Simulation summary

non-crystalline InGaZnO4, In atom (bonded to 6 O at 2.10 to 2.27 Å), defect-free, melt-quenched sample 8 | DFT-r2SCAN (remark: such values missed their lab check, which had only other elements; a learned potential made the glass; the sign means little, as η is near 1) | C_Q(¹¹⁵In) -148 MHz | electric field gradient asymmetry parameter 0.96